DFT results

Ag6In(10-10) slab in R-3, No. 148
functional: RPBE
remark: relaxed again to a volume 8% larger than its try's
RPBE adsorption energy of H: 0.32 eV

LaCu2Sb2 in Cmcm
functional: RPBE
remark: −0.49 eV on another face
RPBE adsorption energy of H: -0.288 eV

Rb2Pd2Hg(0001) slab in R-3m, No. 166
functional: RPBE
RPBE adsorption energy of H: 0.02 eV

Sr2Ni12As7(10-10) slab in P-6, No. 174
functional: RPBE
RPBE adsorption energy of H: -0.33 eV
E_ads of CH3 (RPBE): 0.81 eV
E_ads(H) − E_ads(CH3) (RPBE): -1.14 eV